Computed values

At the PBEsol level, Cr substituting for Fe (site 4 of 4) in Fe15Ni (space group Pm-3m) (1 in 30) (remark: doubtful) shows a substitution energy of 0.00 eV.
At the PBEsol level, the (11-20) surface of NaGeP (space group P63mc) (3.6 Å film) shows an ionization potential of 3.68 eV.
According to PBEsol, Y2Ag2Ga3 (space group C2/m) has an energy of formation of -0.50 eV per atom.
At the r2SCAN level, the SrAgAl<sub>2</sub>Si (100) surface (space group Imm2) (t<sub>film</sub> = 6.3 Å) shows a work function of 3.79 eV.
At the BLYP level, the La<sub>2</sub>In (001) surface (space group Pnma) (t<sub>film</sub> = 4.9 Å) (remark: doubtful: it includes the strain energy of another functional's geometry) shows a surface energy of 0.64 J/m².
At the vdW-DF-C09 level, a (110) slab of Ca<sub>3</sub>Ga<sub>4</sub>Si<sub>2</sub> (film thickness ~8 Å, plane indexed on the ordered lattice, Y replacing the outermost Ca atoms) shows a density of states within about 0.2 eV of the Fermi level of 0.359 states/eV per atom.
According to r2SCAN+rVV10, LaPt<sub>4</sub>Ag (space group F-43m) has a density of states within about 0.4 eV of the Fermi level of 0.551 states/eV per atom.
At the HSE06 level, a neutral Al vacancy in Ca2Rh4AlSi3 (space group P-4m2) (40-atom cell) shows a density of states within about 0.4 eV of the Fermi level of 0.324 states/eV per atom.